pristine iridium (111) substrate, surface Ir atom (bonded to H and 9 Ir; level with the adsorbate-free surface's top heavy atom; one of 2 alike) beside reacted SiH3Cl (split into ClSi (on Ir) and 3 × H (on Ir)), coverage 0.98 per nm²
functional: RPBE ΔSCF on r²SCAN+rVV10 geometries
remark: its lab check passed, but had no case like this; other products may be lower
core-level Ir 4f7/2 binding energy (from the Fermi level, calibrated to one measured line): 60.36 eV
core-level Ir 4f7/2 binding-energy shift (relative to the substrate's own line): -0.45 eV